Simulation summary

aqueous [Hf(C3H6NO2)(OH)3(H2O)] (distorted octahedral, singlet, ligand bound by 1 amine N and 1 carboxyl O; ligand, in any protonation state: L-alaninate) was studied in ωB97M-V/SMD//B3LYP-D4 with no outer waters, where its Hf–O(carboxyl) Wiberg bond index equals 0.48, its Wiberg bond order of the Hf–N(amine) bond equals 0.32, its lowest Hf–OH WBI equals 0.83, its largest Hf–hydroxide Wiberg bond order equals 0.87 and its Wiberg bond index (WBI) of the Hf–water bond equals 0.28.